Computed values

WC predicts that Si2GeN4 (Imma) (remark: doubtful: it includes the strain energy of another functional's geometry) has a formation energy per atom of -0.76 eV/atom.